Computed values

1. Pb3ZrHfSnO9 (space group Pm), +1% uniaxial strain along [100]: DFT (PBEsol) volume 14.2 Å³ per atom
2. Ca2BiTaO6 (space group I4/m): DFT (PBE) volume 14.5 Å³ per atom
3. MgZnO2 (space group P3m1), (0001) in-plane biaxial strain of -4.5%: DFT (PBEsol) volume 11.3 Å³ per atom
4. TiV2MoN4 (space group P3m1), P3m1 order with 4% unlike pairs: DFT (PBEsol) volume 9.0 Å³ per atom